* ZrPt2S5Se (space group P3m1): HSE06+D3(BJ) computed smallest direct gap 1.447 eV, hole mass (harmonic mean over directions) 0.613 m_e
* InGa2P2As (space group I-4m2), under biaxial strain of +3.6% in the (001) plane: r2SCAN computed smallest direct gap 0.755 eV
* Cu3As (space group Pm-3m): r2SCAN computed smallest direct gap 0.889 eV
* Cu2HgGeSe2Te2 (space group Fmm2), under biaxial strain of +0.8% in the (010) plane: HSE06 (remark: doubtful) computed smallest direct gap 0.369 eV
* OsGa3 (space group P42/mnm): HISS computed smallest direct gap 1.674 eV
* ZnHg3SeTe3 (space group R3m): MS-B86bl (remark: doubtful: the gap is so narrow that the bands may be crossed or inverted) computed smallest direct gap 0.024 eV
* Zn2Hg2Se3Te (space group P3m1), using the Cd2Hg2Se3Te cell parameters: HSE06 computed smallest direct gap 0.353 eV
* YVS4 (space group I41/a): PBE0-1/3+SOC computed smallest direct gap 2.635 eV
* Pb2SnS3 (space group Immm): r2SCAN computed smallest direct gap 0.190 eV
* Sr2CaGaN3 (space group P4/mmm), under +5.4% shear between [110] and [001]: HSE06 computed smallest direct gap 0.423 eV, energy relative to the unstrained cell 4.974 meV/atom, shear stress 1.610 GPa
* Ba4SbCl5 (space group Immm): DD-PBE0 computed smallest direct gap 2.741 eV
* Sc2InAl2N5 (space group R-3m), under biaxial strain of -3.6% in the (0001) plane, other dimensions fixed: HSE06 computed smallest direct gap 2.607 eV